Simulation summary

When Ruddlesden-Popper Sr₅Ti₄O₁₃ with 1 Sr replaced by Ca per 2 formula units (SG P1, stress = 0) is calculated with r²SCAN+rVV10 (remark: not checked against measurements), the largest oxygen shift from the ideal position is 0.27 Å.
We ran r²SCAN+rVV10 on anatase-phase TiO₂ in which 1 B and 1 Ta replace Ti atoms in a cell of 16 formula units (space group P1, fully optimized lattice, most stable atomic arrangement found) (remark: not checked against measurements) and found that its largest oxygen shift from the ideal position is 0.42 Å.